We ran PBEsol on r²SCAN+rVV10 geometries on a vacancy of O at the 180° domain wall on (110) in tetragonal PbTiO3 (with a and b clamped to SrTiO3, charge +2, defect at (0.5, 0.5, 0) of the non-polar parent's cell, one defect per 91 Å² of wall) (remark: not checked against measurements; uncorrected for its images' field, which can attract the wall) and found that its barrier for the wall to step through the defect (easier direction) is 0.026 eV, its barrier for the wall to step through the defect (harder direction) is 0.026 eV, its highest overall climb for the wall to pass the defect (easier direction) is 0.576 eV and its highest overall climb for the wall to pass the defect (harder direction) is 0.577 eV.